DFT results

| compound | case | method | remark | electric quadrupole coupling constant C_Q of the O-17 nucleus [MHz] |
|---|---|---|---|---|
| InGaZnO4 (amorphous, low density, 5.53 g/cm³) | O atom (bonded to 1 In and 2 Ga; 2.83 Å from the defect) at an O vacancy holding one H (charge +1; as H on metal; the missing O was bonded to 1 Ga and 2 Zn; nearest metals Ga at 1.7 Å, Zn at 2.0 Å, Ga at 3.0 Å, Zn at 3.1 Å and Ga at 3.7 Å) | HSE06 on r2SCAN geometries | such values missed their lab check; a learned potential made the glass | 6.27 |